HSE06-D3(BJ)//r²SCAN+rVV10 run on a-Al2O3 with a surface OH coverage of 7.2 per nm², reaction O-[C4H12NSi]* + AlMe3 → O-AlMe2* + [C4H12NSi]Me (AlMe3 = trimethylaluminium) at a full inhibitor layer of bis(dimethylamino)dimethylsilane (bound by SiMe2(NMe2)2 + H* → SiC4H12N* + C2H7N; 1.8 per nm²), 1.11 nm² of surface per supercell (remark: not checked against measurements; from a constrained structure, not a true saddle; one patch of a glass that a learned potential made; the slab has a lower form) finished: transition-state energy (relative to the separated reactants) = 0.34 eV, activation barrier (from the adsorbed state) = 2.03 eV
r²SCAN+rVV10 run on amorphous HfO2 with 6.7 OH per nm², reaction O-H* + HfCl4 → O-HfCl3* + HCl at a full inhibitor layer of butylphosphonic acid (bound by BuPO3H2 + OH* → PC4H10O3* + H2O; 3.3 per nm²), less one molecule per cell,, 1.19 nm² cell (remark: not checked against measurements; an unconfirmed saddle; one patch of a glass that a learned potential made) finished: transition-state energy (relative to the separated reactants) = -1.60 eV, activation barrier (from the adsorbed state) = 0.24 eV, shift of the transition-state energy by the inhibitor (inhibited less uninhibited surface, each at its best site) = 0.04 eV
optB88-vdW//r²SCAN+rVV10 run on a-SiO2 with a surface OH coverage of 4.1 per nm², reaction O-H* + Hf(MeCp)2Me(OMe) → O-Hf(MeCp)2Me* + MeOH (Hf(MeCp)2Me(OMe) = methoxo(methyl)bis(methylcyclopentadienyl)hafnium) at a full inhibitor layer of trimethoxy(propyl)silane (bound by Si(nPr)(OMe)3 + H* → SiC5H13O2* + CH4O; 2.8 per nm²), 1.45 nm² of surface per supercell (remark: not checked against measurements; from a constrained structure, not a true saddle; one patch of a glass that a learned potential made; the slab has a lower form) finished: transition-state energy (relative to the separated reactants) = 3.40 eV, activation barrier (from the adsorbed state) = 4.40 eV, shift of the transition-state energy by the inhibitor (inhibited less uninhibited surface, each at its best site) = 4.57 eV
optB88-vdW//r²SCAN+rVV10 run on bare (110) face of tungsten, reaction Hf(NMe2)4 → Hf(NMe2)3* + NMe2* (Hf(NMe2)4 = tetrakis(dimethylamido)hafnium) at a full inhibitor layer of acetylacetone (enol) (bound by Hacac → C5H7O2* + ½ H2; 2.7 per nm²), 1.48 nm² of surface per supercell (remark: not checked against measurements; an unconfirmed saddle; the inhibitors move aside, over an unknown barrier) finished: transition-state energy (relative to the separated reactants) = 1.17 eV, activation barrier (from the adsorbed state) = 2.10 eV, shift of the transition-state energy by the inhibitor (inhibited less uninhibited surface, each at its best site) = 4.13 eV
rev-vdW-DF2//r²SCAN+rVV10 run on bare Si(001)-(2×1) surface with rebonded SB steps, reaction GeH4(g) → GeH3* + H* (dissociative adsorption) at two neighbouring rebonded atoms at a step's foot (bare Si and bare Si), slab model with a 4.73 nm² lateral cell (remark: r2SCAN+rVV10 missed its lab check on barriers; the steps were kept buckled, though a level form with spins is lower in some methods) finished: transition-state energy (relative to the separated reactants) = -0.28 eV
r²SCAN+rVV10 run on a-Si3N4 with an areal density of 4.3 per nm² for NH2 and 4.3 per nm² for NH, reaction N-[C2H6ClSi]* + Ru(EtCp)2 → N-Ru(EtCp)* + [C2H6ClSi]EtCp (Ru(EtCp)2 = bis(ethylcyclopentadienyl)ruthenium) at a full inhibitor layer of dichlorodimethylsilane (bound by SiMe2Cl2 + H* → SiC2H6Cl* + HCl; 2.6 per nm²), 1.16 nm² of surface per supercell (remark: not checked against measurements; from a constrained structure, not a true saddle; its edge-sharing tetrahedra may be unusually reactive; one patch of a glass that a learned potential made; the slab has a lower form) finished: transition-state energy (relative to the separated reactants) = 5.40 eV, activation barrier (from the adsorbed state) = 6.21 eV
r²SCAN+rVV10 run on clean (001) surface of C54-TiSi2, reaction HfCl4 → HfCl3* + Cl* at a full inhibitor layer of aniline (bound by aniline → C6H6N* + H*; 4.5 per nm²), 1.57 nm² of surface per supercell (remark: not checked against measurements; from a constrained structure, not a true saddle; the inhibitors move aside, over an unknown barrier; the slab has a lower form; the top may be a constrained point on the way into the layer) finished: transition-state energy (relative to the separated reactants) = 2.18 eV, shift of the transition-state energy by the inhibitor (inhibited less uninhibited surface, each at its best site) = 5.58 eV
optB88-vdW//r²SCAN+rVV10 run on bare (111) face of copper, reaction AlMe2(OiPr) → AlMe(OiPr)* + Me* (AlMe2(OiPr) = isopropoxodimethylaluminium) at a full inhibitor layer of acetylacetone (enol) (bound by Hacac → C5H7O2* + ½ H2; 2.7 per nm²), less one molecule per cell,, 1.48 nm² of surface per supercell (remark: not checked against measurements; a lower path may exist; from a constrained structure, not a true saddle; the inhibitors move aside, over an unknown barrier) finished: transition-state energy (relative to the separated reactants) = -0.76 eV, activation barrier (from the adsorbed state) = 1.07 eV, shift of the transition-state energy by the inhibitor (inhibited less uninhibited surface, each at its best site) = 0.03 eV